First-principles data

ZrWCoSi2 in No. 119
functional: DFT-PBEsol
formation enthalpy: -0.42 eV/atom

NbMo4PtAl2 in Pm
functional: DFT-PBEsol
atomic volume: 15.3 Å^3/atom

URh2Si2 in Fmmm, +2.25% biaxial strain in the (110) plane
functional: PBEsol+SOC
density of states N(E) averaged over approximately E_F ± 0.4 eV: 1.346 states/eV per atom
largest atomic spin magnetic moment: 1.423 μ_B
magnitude of the largest atomic orbital magnetic moment: 2.229 μ_B
measured: unstrained URh2Si2 (ThCr2Si2 type, I4/mmm): ordered moment 1.95 μB (for U)

TiCo2Al in No. 123
functional: DFT-PBEsol
calculated E_gap: 0.00 eV

Ba4Rh2AgAuN2 in No. 123, P4/mmm order with 0% unlike pairs
functional: PET-OMat-S (machine-learned potential)
atomic volume: 25.9 Å^3/atom

Sc2Cu6Ge in C2/m, +1.5% uniaxial strain along [100]
functional: DFT-r2SCAN
density of states N(E) averaged over approximately E_F ± 0.2 eV: 0.499 states/eV per atom
uniaxial tensile stress (negative in compression): 2.277 GPa

HfTaGe in No. 129
functional: DFT (LDA)
density of states N(E) averaged over approximately E_F ± 0.2 eV: 0.355 states/eV per atom

ScB3N4 in No. 38, Imm2 order
functional: B3PW91
median optical transition energy E_med: 8.502 eV

Mg3Zn4Si2 in P-62m
functional: DFT-PBEsol
density of states N(E) averaged over approximately E_F ± 0.2 eV: 0.354 states/eV per atom

RuPt6Ag3 in No. 156
functional: AM05
density of states N(E) averaged over approximately E_F ± 0.2 eV: 1.005 states/eV per atom

MgCdZn2Se4 in No. 121
functional: AM05
atomic volume: 24.8 Å^3/atom

MnPtCu2 in P4/mmm, at 2.5 GPa
functional: CHGNet 0.3.0 (machine-learned potential)
atomic volume: 13.1 Å^3/atom